Simulation summary

HfMnPb2Si2 [C2/m], on the lattice of NbMnPb2Si2 by DFT (PBEsol) -> avg. NN distance rNN 2.678 Å, average distance from the Hf site to its 10 nearest neighbors 2.838 Å
Au4PO4I [C2/m] by r2SCAN meta-GGA -> electronic DOS in a window of about ±0.2 eV centered on the Fermi energy 0.464 states/eV per atom